## amorphous SiO2 with 2.1 OSiMe3 and 2.1 OH per nm², with adsorbed HCl, associative (non-dissociative) adsorption at 0.69 nm⁻²
r²SCAN+rVV10 results
remark: one small patch, and a learned potential made the glass; the surface is metastable, as it has a lower form
adsorbate net charge from Bader analysis: -0.03 e
vacuum energy level shift on adsorption: 0.17 eV

## MgCp2 adsorbed on Ge(100)-(2×1), with one H on each dimer atom, coverage 0.78 per nm², intact
ωB97M-V//r²SCAN+rVV10 results
remark: not checked against measurements
E_ads (negative for stable adsorption): -0.62 eV

## BaPdSb2 (No. 63), r2SCAN-optimized geometry with lattice parameters a < c < b
DFT (r2SCAN) results
remark: without dispersion, so weakly bound layers or chains may lie too far apart
resistivity–mean free path product for transport along a, constant-λ approximation: 25.1 ×10⁻¹⁶ Ω m²
(ρ₀λ)_b, constant mean free path: 69.7 ×10⁻¹⁶ Ω m²
c-axis ρ₀λ figure of merit in the constant-mean-free-path approximation: 19.4 ×10⁻¹⁶ Ω m²
ρ_0λ from the directionally averaged conductivity in the constant-mean-free-path approximation: 28.4 ×10⁻¹⁶ Ω m²

## Rh(acac)3 adsorbed on Rh(111) precovered with 15.9 Si per nm², 1.57 nm² cell, acac: acetylacetonate
r²SCAN+rVV10//rev-vdW-DF2 results
remark: the same calculation in rev-vdW-DF2 missed its lab check on clean surfaces; the slab's lower magnetic state isn't used
adsorption energy (negative values indicate binding): -0.71 eV

## slab model of the antipolar orthorhombic Pbca ZrO2 (211) surface (free-standing, 4 cation layers), Miller indices referred to a 10.1 × 5.3 × 5.1 Å cell, clean surface
r²SCAN+rVV10 results
remark: this method missed its lab check
interlayer relaxation between cation layers 1 and 2 relative to the bulk (numbered from the surface, averaged over both faces): 0.4 %
interlayer relaxation between cation layers 2 and 3 relative to the bulk (numbered from the surface, averaged over both faces): 0.3 %

## Mg and Ta co-doped wurtzite AlN (16.7% and 8.33% of cation sites, respectively), (0001) film, in-plane biaxial strain -1%, a single quasi-random Al36Mg8Ta4N48 configuration
r²SCAN+rVV10 results
remark: this method missed its lab check
k_t²: 8.2 %

## the gas-phase abstraction Ru(C6H6)(chd) + Cl → Ru(cyclo[CH2CHCHCHCHCH])(C6H6) + HCl, chd: 1,3-cyclohexadiene
ωB97X-D3(BJ) results
C–H bond distance (reacting bond, first reactant): 1.10 Å
Mayer bond order in reactant 1 of the C–H bond involved in the reaction: 0.94
Ru Hirshfeld charge (first reactant): 0.32 e
C Hirshfeld charge (reaction site, first reactant): -0.08 e

## O vacancy defect near the interface of an amorphous Al2O3 film with a β-Ga2O3(-201) substrate, 3.4 Å from interface 2 in a-Al2O3, coordinated by 3 Al
TASK results
remark: one site in one model; a nearby site is lower; a lower state of another sort isn't counted; a lower structure may be missing; the same calculation in HSE06 missed its lab check
ε(+2/0) − E_VBM(β-Ga2O3): 3.55 eV

## amorphous InGaZnO4, In atom (bonded to 5 O; 3.59 Å from the defect) at interstitial H (charge -1; as H on metal; nearest metals Zn at 1.7 Å, Zn at 1.7 Å, Zn at 2.6 Å, Zn at 2.8 Å and Zn at 3.3 Å)
DFT (r2SCAN) results
remark: not checked against measurements; a learned potential made the glass; usually not the lowest form at this charge; includes a lasting rearrangement of the glass; without the cell's charged background, about 0.2 eV higher per unit of positive charge; with the core hole its sign may differ
initial-state In 1s core-level shift (CLS) from the mean In binding energy in the defect-free film: -0.01 eV
defect-induced initial-state shift in the In 1s binding energy of the same atom: -0.04 eV

## Li4Ba3Bi4 (No. 71), r²SCAN geometry, a < b < c setting
hybrid DFT (HSE06) results
remark: without dispersion, so weakly bound layers or chains may lie too far apart; its Fermi surface is small, so slight doping could change this greatly
specific Sharvin conductance, (001) plane: 0.00881 ×10¹⁵ S/m²
specific Sharvin conductance, (100) plane: 0.0338 ×10¹⁵ S/m²
specific Sharvin conductance, (010) plane: 0.0649 ×10¹⁵ S/m²
specific Sharvin conductance, (110) plane: 0.0469 ×10¹⁵ S/m²
specific Sharvin conductance, (101) plane: 0.0325 ×10¹⁵ S/m²
specific Sharvin conductance, (011) plane: 0.0590 ×10¹⁵ S/m²

## amorphous InGaO_x (In/Ga = 1/1), Ga atom (bonded to 4 O; 3.95 Å from the defect) at an O vacancy (charge +2; the missing O was bonded to 2 In and 1 Ga; nearest metals In at 2.2 Å, In at 2.4 Å, Ga at 2.8 Å, Ga at 3.1 Å and Ga at 3.4 Å)
DFT (r2SCAN) results
remark: such values missed their lab check; a learned potential made the glass; includes a lasting rearrangement of the glass
⁷¹Ga quadrupolar coupling constant C_Q: 17.6 MHz
electric field gradient asymmetry parameter: 0.38

## electron-induced cleavage of a free RuH(PF3)3 molecule into neutral RuH(PF3)2, the PF3⁺ fragment ion and 2 outgoing electrons
ωB97M-V//ωB97X-D3(BJ) results
remark: not checked against measurements
thermodynamic energy threshold E_thr at 0 K: 13.01 eV

## amorphous Al2O3 with 7.2 OH per nm², surface O atom (bonded to 3 Al; accepting an H bond from O; 2.9 Å below the adsorbate-free surface's top heavy atom) beside intact adsorbed SiF2, coverage 0.90 per nm²
r²SCAN+rVV10 results
remark: one small patch, and a learned potential made the glass; the surface is metastable, as it has a lower form; a bond of the surface opens
shortest O–Al bond length: 1.77 Å
distance from O to its farthest bonded Al neighbor: 1.92 Å
H···acceptor distance of the hydrogen bond accepted from O: 1.65 Å

## adsorbate-free Ir(111), surface Ir atom (bonded to 9 Ir, and to C of the adsorbate; 0.1 Å above the adsorbate-free surface's top heavy atom) beside intact adsorbed CH3, coverage = 0.98/nm2
RPBE ΔSCF on r²SCAN+rVV10 geometries results
Ir 4f7/2 core-level binding energy relative to E_F (calibrated against one experimental peak): 60.50 eV
XPS chemical shift of Ir 4f7/2 from the substrate component: -0.31 eV

## NH2/H-terminated Si(100)-(2×1), one of each per dimer, with all NH2 groups on the same side of the dimer row, reaction N-H* + Hf(NEtMe)4 → N-Hf(NEtMe)3* + HNEtMe (first ligand exchange), A = 1.18 nm² per surface cell
HSE06-D3(BJ)//r²SCAN+rVV10 results
remark: r2SCAN+rVV10 missed its lab check on barriers
overall activation energy, largest rise from any state to a later one, with desorption included: 0.39 eV

## Ca5Ag3 (I4/mcm), r2SCAN structure
r²SCAN + Boltzmann transport with a constant mean free path results
remark: this method missed its lab check
Hall carrier density at 295 K from the absolute value of the average Hall coefficient: 1.21 ×10²² cm⁻³
carrier Hall mobility normalised to a mean free path of 1 nm at 295 K: 2.47 cm² V⁻¹ s⁻¹

## Al7BN8 (No. 8), tantalum substitutional on aluminum (Ta(Al)), ordered alloy, Wyckoff position 4b, coordinated by 4 N at an average distance of 1.90 Å
hybrid DFT (HSE06) results
remark: a charge may not be stable; the carriers may be the host's own; a further charge may be stable
lowest stable charge state: -3 e

## wurtzite AlN alloyed with B at 4.17% of the cation sites, (0001) film, biaxial strain ε = +1%, one Al46B2N48 quasirandom cell, lowest-lying unconstrained +P to −P path found, 48 f.u.
DFT (r2SCAN) results
remark: not checked against measurements
polarization reversal barrier: 80.2 meV per formula unit

## layer of (100)-oriented o-Hf0.5Zr0.5O2 with an amorphous Al2O3 underlayer, Hf atom (bonded to 7 O at 2.03 to 2.28 Å; 6.4 Å into the orthorhombic Hf0.5Zr0.5O2 from the interface) in a stack
HSE06 ΔSCF results
remark: atoms' shifts narrowly missed their lab check; one small model of the interface; the alloy is an ordered stand-in; the frozen core made Hf's shifts 21% too large in test molecules
Hf 4f binding energy shift with respect to the average peak position within the orthorhombic Hf0.5Zr0.5O2: 0.03 eV

## β-gallium(III) oxide (No. 12), oxygen–silicon complex (O(i)–Si(Ga)), lowest-energy structure taken separately for each charge
hybrid DFT (HSE06) results
remark: not checked against measurements
relaxation volume for q = -1, E_F at the VBM: 6.3 Å3
relaxation volume of the defect with charge -1, electron chemical potential at the CBM: -1.2 Å3
sensitivity of the defect formation energy to biaxial tensile strain in the (001) plane, charge state -1, electron chemical potential at the VBM: -105 meV/%
∂E_form/∂ε for [100] uniaxial loading with free lateral relaxation, tensile strain positive, charge -1, Fermi energy at the VBM: -3 meV/%

## TiSi2 (Fddd), off-center N on Ti's site, with a the shortest axis and c the longest
LAK + defect scattering theory results
remark: not checked against measurements
isotropic average of the dilute-limit defect resistivity per at.%: 27.3 μΩ cm per at.%

## β-Si3N4(0001) surface with 6.0 NH2 and 6.0 NH groups per nm², N atom (in ClH7HfN3Si; bonded to 2 H and Hf; accepting an H bond from N) of the adsorbed product of the step Hf-N-H* + SiH2Cl2 → Hf-N-SiH2Cl* + HCl (earlier: HfCl4 binds at N-H and loses Cl as HCl, then NH3 replaces the grafted group's Cl with NH2, releasing HCl (three times)), coverage = 0.67/nm2
r²SCAN ΔSCF on r²SCAN+rVV10 geometries results
remark: not checked against measurements; the product may have lower forms
N 1s binding energy shift relative to N bonded to 3 H in gas-phase NH3: -4.28 eV
N 1s BE shift, initial-state part (reference: N bonded to 3 H in gas-phase NH3): -1.59 eV
final-state contribution to the N 1s core-level shift relative to N bonded to 3 H in gas-phase NH3: -2.69 eV

## cyclo[C(CCH3)CCCHCH]_ads → cyclo[C(CCH2)CCCHCH]_ads + H_ads at the Ni/Si-terminated NiSi(111) surface
harmonic transition-state theory on RPBE//rev-vdW-DF2 results
log10 k_fwd (s⁻¹) at 200 °C: 2.7
log10 k_fwd (s⁻¹) at 300 °C: 4.4
log10 k_fwd (s⁻¹) at 400 °C: 5.7
log10 of the reverse rate constant in s⁻¹ at 300 °C, per site at unit coverages: 4.0

## gaseous ZnEt2(OH2)⁻, doublet, in loosely held pieces, anion of: aquadiethylzinc
ωB97X-D3(BJ) results
remark: the ion is at best metastable
net atomic charge of zinc in the Hirshfeld scheme: 0.08 e
Hirshfeld spin on Zn: 0.57

## a free-standing (112) film of 5 cation layers cut from tetragonal (P42/nmc) Hf0.5Zr0.5O2, indexed on a 3.6 × 3.6 × 5.2 Å cell, Hf and Zr in alternate planes, bare
r²SCAN+rVV10 results
remark: not checked against measurements; the film left that phase as it relaxed, and what it became depends on the search; the k-mesh can miss a band edge
IP (average of both sides): 6.38 eV
mean of the top- and bottom-surface EAs: 2.66 eV
calculated band gap (counting any surface states): 3.7 eV

## the reaction Ru(OH)* → Ru* + OH* on Ru(0001)
harmonic transition-state theory on optB88-vdW//rev-vdW-DF2 results
remark: the same calculation in rev-vdW-DF2 missed its lab check on barriers
log10 k_fwd (s⁻¹) at 200 °C: 3.5
log10 k_fwd (s⁻¹) at 300 °C: 5.0
log10 k_fwd (s⁻¹) at 400 °C: 6.1
log10 of the reverse rate constant in s⁻¹ at 300 °C, per site at unit coverages: 9.1

## (001) facet of monoclinic-phase HfO2, fluorinated to 7.6 bridging F per nm², Cl atom (bonded to Hf of the surface) of reacted SiMe3Cl (split into C3H9Si (on O) and Cl (on Hf)), coverage = 0.95/nm2
HSE06 ΔSCF on r²SCAN+rVV10 geometries results
remark: its lab check passed, but had no case like this; one of several forms of this termination; the surface is metastable, as it has a lower form; other products may be lower
BE(Cl 2p3/2) relative to E_vac of the surface prior to adsorption (single-line experimental calibration): 203.64 eV

## GaAs (110) face with all top gallium sites singly occupied by OH and all top arsenic sites singly occupied by hydrogen, Cl atom (in ClMoO2; bonded to Mo) of the adsorbed product of the step O-H* + MoO2Cl2 → O-MoO2Cl* + HCl, coverage = 0.74/nm2
r²SCAN ΔSCF on r²SCAN+rVV10 geometries results
remark: its lab check passed, but had no case like this; the surface is metastable, as it has a lower form; the product may have lower forms; less sure, as electrons probably drifted into a level that the hole pulls down
BE(Cl 2p3/2) relative to E_vac of the surface prior to adsorption (single-line experimental calibration): 204.51 eV

## free-standing 2H-MoS2 monolayer with Os at the Mo site
hybrid DFT (HSE06) results
remark: such values missed their lab check
transition level ε(+2/+1) measured from the VBM: 0.20 eV
transition level ε(+2/+1) measured down from the CBM: 2.02 eV
charge-state transition energy E(+2/+1) on the absolute vacuum scale: -6.18 eV
transition level ε(+1/0) measured from the VBM: 1.02 eV
transition level ε(+1/0) measured down from the CBM: 1.21 eV
charge-state transition energy E(+1/0) on the absolute vacuum scale: -5.36 eV

## CH2C(CH2)NH* dissociation to CH2C(CH2)N* + H* at the (111) surface of copper
harmonic transition-state theory on rev-vdW-DF2 results
remark: this method missed its lab check on barriers
log10 k_fwd (s⁻¹) at 200 °C: -2.5
log10 k_fwd (s⁻¹) at 300 °C: 0.3
log10 k_fwd (s⁻¹) at 400 °C: 2.2
log10 of the reverse rate constant in s⁻¹ at 300 °C, per site at unit coverages: 5.2

## Hf0.5Zr0.5O2 (Pca2₁) doped with Ti at 3.12% of the cation sublattice, zero external stress, one Zr16Hf15TiO64 SQS supercell, one domain, index 1 for the long axis and 3 for the polar axis, pointing along P relative to fluorite
DFT (r2SCAN) results
remark: not checked against measurements
elastic constant C11: 337 GPa
elastic constant C22: 391 GPa
elastic constant C33: 386 GPa
elastic constant C23: 121 GPa
elastic constant C13: 90 GPa
elastic constant C12: 123 GPa

## magnesium oxide (No. 225), carbon substitutional on oxygen (C(O)), charge +2, spin 1, about C2v symmetry, nucleus: Mg with 5 O at 1.90 to 2.16 Å and 1 C at 2.10 Å, 2.1 Å from the atom with the most spin, mean of 2 alike
DD-PBE0 on HSE06 geometries results
remark: this charge is never the stable one; the isotropic part lacks core polarization
isotropic part of the ²⁵Mg hyperfine tensor: 1.07 MHz
²⁵Mg axial hyperfine parameter b (A∥ = a + 2b): -0.82 MHz